Relaxed structures from a DFT study of the reaction NbBr5* → NbBr4* + Br* on Si-terminated NbSi2(10-12) precovered with 6.5 CH3 per nm²

They can include metastable forms and reference structures, such as a clean host or a free molecule. Learned potentials proposed many of the starting structures, and made any amorphous part.

A slab (C10H30Nb27Si60), relaxed in rev-vdW-DF2 with the first 45 atoms held:
127
Lattice="14.3393 0 0 -4.658 10.7008 0 0 0 25" pbc="T T F"
Si 10.837 1.617 6
Si 6.56 2.243 6.037
Si -0.275 5.184 6
Si 9.787 5.81 6.037
Si 2.952 8.751 6
Si -1.325 9.377 6.037
Si 13.782 0.504 6.487
Si 2.67 4.071 6.487
Si 5.897 7.638 6.487
Nb 8.364 0.541 6.881
Si 4.105 1.081 6.863
Nb 11.592 4.108 6.881
Si 7.332 4.648 6.863
Nb 0.479 7.674 6.881
Si 10.559 8.215 6.863
Nb 0.284 2.986 7.313
Nb 3.511 6.553 7.313
Nb 6.738 10.12 7.313
Nb 1.702 0.082 7.744
Nb 4.929 3.648 7.744
Nb 8.156 7.215 7.744
Si 9.119 3.031 7.763
Si -1.993 6.598 7.763
Si 1.234 10.165 7.763
Si 12.238 1.901 8.138
Si 1.126 5.468 8.138
Si 4.353 9.035 8.138
Si 6.803 2.023 8.588
Si 2.526 2.649 8.626
Si 10.03 5.59 8.588
Si 5.753 6.216 8.626
Si -1.082 9.157 8.588
Si 8.981 9.783 8.626
Si 9.748 0.911 9.076
Si -1.364 4.478 9.076
Si 1.863 8.045 9.076
Nb 4.331 0.947 9.47
Si 0.071 1.487 9.451
Nb 7.558 4.514 9.47
Si 3.298 5.054 9.451
Nb 10.785 8.081 9.47
Si 6.525 8.621 9.451
Nb 10.589 3.393 9.901
Nb -0.523 6.96 9.901
Nb 2.704 10.526 9.901
Si 5.105 3.431 10.311
Nb 0.889 4.054 10.306
Si 8.294 6.996 10.318
Nb 4.125 7.635 10.3
Si -2.821 10.589 10.338
Nb 12.012 0.484 10.377
Si 8.197 2.301 10.69
Si 11.445 5.868 10.653
Si 0.289 9.436 10.684
Si 2.743 2.46 11.249
Si 5.976 6.018 11.193
Si 1.783 6.672 11.168
Si 4.965 10.214 11.206
Si 12.829 3.079 11.279
Si 9.181 9.557 11.283
Si 8.924 4.869 11.663
Si 5.694 1.346 11.813
Si -2.184 8.482 11.777
Nb 0.332 1.383 11.981
Nb 3.579 4.989 12.009
Nb 6.718 8.449 12.037
Si 10.357 1.812 12.129
Si -0.745 5.446 12.12
Si 2.408 9.034 12.064
Nb 3.366 0.211 12.381
Nb 6.565 3.796 12.413
Nb 9.812 7.301 12.365
Nb 7.949 0.861 12.809
Nb 11.137 4.466 12.784
Nb 0.102 7.941 12.784
Si 1.248 4.17 12.863
Si 12.419 0.566 13.052
Si 4.215 2.755 13.181
Si 7.496 6.183 13.181
Si 4.416 9.034 13.25
Si -3.611 9.895 13.279
Si 8.888 3.264 13.574
Si -2.227 6.729 13.569
Si 4.926 6.662 13.633
Si 1.006 10.244 13.654
Si 2.088 6.406 13.773
H 0.592 1.91 14.105
H 6.782 8.923 14.125
Si 11.637 2.503 14.238
C 0.595 3.034 14.24
C 7.529 9.752 14.261
H 3.178 0.74 14.549
H -0.443 3.345 14.461
H 8.481 9.257 14.468
C 3.623 1.769 14.707
H 8.562 0.444 14.868
H -0.211 7.933 14.898
C 4.28 10.078 14.873
H 1.2 3.183 15.145
C -1.204 7.396 15.051
H 2.837 2.32 15.233
C -3.718 9.785 15.22
H 7.177 10.195 15.206
H 4.467 1.628 15.391
H 5.262 10.156 15.351
C 5.234 6.643 15.544
H 3.605 9.541 15.55
C 2.061 5.93 15.647
H -1.796 8.098 15.649
H 10.262 8.823 15.613
H -2.719 9.975 15.639
C 1.102 10.288 15.593
H -4.384 10.583 15.585
H -0.943 6.524 15.668
H 6.202 7.112 15.774
H 2.83 5.186 15.901
H 1.073 5.511 15.898
H 5.27 5.603 15.902
H 1.643 9.386 15.916
H 6.264 0.467 16.018
H 0.087 10.22 16.012
C 11.289 2.007 16.052
H 4.447 7.174 16.098
H 10.364 1.424 16.164
H 2.21 6.817 16.283
H 12.124 1.421 16.469
H 11.179 2.933 16.637
